Simulation summary

Within r²SCAN+rVV10, Tm-doped antipolar orthorhombic Pbca Hf₀.₅Zr₀.₅O₂ with 18.8% Tm on the cation sites and 4.69% charge-compensating O vacancies on the O sites (unstressed, disorder represented by a single Hf₁₃Zr₁₃Tm₆O₆₁ quasirandom cell) (remark: a more distorted form of the stress-free antipolar phase is lower) is found to have a volume per cation of 34.09 Å³.
layered hexagonal (held flat) AlN with Ca on 8.33% of the cation sites and Zr on 8.33% of the cation sites (clamped to the wurtzite phase's (0001) plane at -3% biaxial strain, one quasi-random Al40Ca4Zr4N48 cell) was studied in DFT (PBEsol) (remark: not checked against measurements), where its a-axis lattice parameter equals 3.117 Å and its c equals 4.838 Å.